Simulation summary

dehydrated a-SiO2 (1.4 free OH nm⁻², strained and exposed Si), reaction MoCl5 → MoCl4* + Cl* at a full inhibitor layer of aniline (bound by aniline → C6H6N* + H*; 1.4 per nm²), simulation cell cross-section 1.45 nm² by HSE06-D3(BJ)//r2SCAN+rVV10 (remark: not checked against measurements; one patch of a glass that a learned potential made; the slab has a lower form) → reaction energy (from the separated reactants to the adsorbed products) -1.03 eV
the reaction Al(acac)(CH3)* → Al(CH3)* + acac* on Mo(110), acac: acetylacetonate by r2SCAN+rVV10//rev-vdW-DF2 (remark: this method puts whole depositions too far uphill) → reaction energy (each species adsorbed separately) 0.46 eV
the reaction Me-amd* + NH3* → HMe-amd* + NH2* on Ru(0001), HMe-amd: N,N'-dimethylacetamidine, Me-amd: N,N'-dimethylacetamidinate by r2SCAN+rVV10//rev-vdW-DF2 (remark: not checked against measurements) → reaction energy (each species adsorbed separately) 0.17 eV